{"formula": "an O vacancy with added N near the interface of amorphous SiO2 on amorphous InGaZnO4 (model 2)", "case": "6.6 Å into the amorphous InGaZnO4 from interface 1", "xc": "HISS", "remark": "one site in one model; shallow levels aren't counted; includes a wider rearrangement of the stack", "preferred charge state for a Fermi level at the valence band top of amorphous InGaZnO4 [e]": 4, "most stable charge state when EF lies at the CBM of a-InGaZnO4 [e]": -1}